Simulation summary

bare RuAl (110) substrate, surface Ru atom (bonded to 6 Al and 4 Ru, and to Ga of the adsorbate; level with the adsorbate-free surface's top heavy atom) beside reacted GaCl3 (split into ClGa (on Ru) and 2 × Cl (on Al and Ru)), coverage 1.00 per nm² / RPBE ΔSCF on r2SCAN+rVV10 geometries (remark: its lab check passed, but had no case like this; other products may be lower) / XPS chemical shift of Ru 3d5/2 from the substrate component: 0.00 eV